With r2SCAN shifted to the HSE06 gap + spin-orbit coupling, we obtain for trigonal YbBPO5 [P3221] a n(0) of 1.71, an ε∞ of 2.93, an index of refraction n for 589 nm light of 1.74, a birefringence in the long-wavelength limit of 0.012, an optical anisotropy Δn (589 nm) of 0.012 and an Abbe value of 35.